Computed values

According to r2SCAN + SOC, holes in CdZn4Te4Se (Imm2) has a thermoelectric power (TEP) at 900 K with doping of 1e+18 per cubic centimetre of 616 μV/K, a thermoelectric power (TEP) at 900 K with doping of 1e+19 per cubic centimetre of 419 μV/K, a thermoelectric power (TEP) at 900 K with doping of 1e+20 per cubic centimetre of 230 μV/K and a thermoelectric power (TEP) at 900 K with doping of 1e+21 per cubic centimetre of 88 μV/K.
According to r2SCAN + SOC, Sr3Al2Ge4 (C2/m) (remark: The undoped crystal's own electrons and holes change the coefficient by 10 μV/K or more up to 10¹⁹ per cm³ at 300 K, up to 10²⁰ at 600 K and up to 10²⁰ at 900 K, and the second set's often at heavier doping and lower temperature too. Those values, of which some even have their sign reversed, hang on the overlap, and on giving electrons and holes the same relaxation time. r2SCAN can close a real gap. HSE06 gives these bands no gap) has an intrinsic Seebeck coefficient along the least conductive principal axis at room temperature of -46 μV/K, an intrinsic Seebeck coefficient along the least conductive principal axis at 600 K of -47 μV/K and an intrinsic Seebeck coefficient along the least conductive principal axis at 900 K of -52 μV/K.